hexagonal perovskite Ba$_5$O$_{15}$Ta$_4$, interstitial H, in the growth that favours it most
functional: r2SCAN with HSE06 band edges
formation energy with Fermi level at valence band top (charge +1): -2.31 eV
formation energy with Fermi level at valence band top (charge -1): 6.07 eV

Cu2ZnSnSe3S [P1], Eu on Cu's site, site 1a at 0.3 0.76 0.53, in the growth that favours it most
functional: r2SCAN with HSE06 band edges
remark: further charges may be stable
formation energy with Fermi level at valence band top (charge +1): 1.44 eV

AgGaSiS4 [I-4], Ho on Ag's site, in the growth that favours it most
functional: r2SCAN with HSE06 band edges
formation energy with Fermi level at valence band top (charge +2): -1.43 eV
formation energy with Fermi level at valence band top (charge +1): 0.97 eV
formation energy with Fermi level at valence band top (charge 0): 2.88 eV
formation energy with Fermi level at valence band top (charge -1): 6.25 eV
formation energy with Fermi level at valence band top (charge -2): 9.36 eV

CuAu-I ordered In$_{0.5}$Ga$_{0.5}$As [P$\bar{4}$m2], Ga interstitial, in the growth that favours it most
functional: r2SCAN+rVV10 with HSE06 band edges
remark: further charges may be stable
formation energy with Fermi level at valence band top (charge +3): 1.75 eV
formation energy with Fermi level at valence band top (charge +2): 1.69 eV
formation energy with Fermi level at valence band top (charge +1): 1.71 eV
formation energy with Fermi level at valence band top (charge 0): 2.41 eV